Simulation summary

* CdHgAs4 in F222: PBEsol volume 25.0 Å³/atom